DFT results

1. TaBr₅ on the Al-terminated (110) surface of Al₃Ta: rev-vdW-DF2 shortest bond from adsorbate Ta to surface Ta 3.04 Å, shortest bond from adsorbate Ta to surface Al 3.17 Å, shortest bond from adsorbate Br to surface Al 2.46 Å, longest Ta-Br bond length within the adsorbate 2.68 Å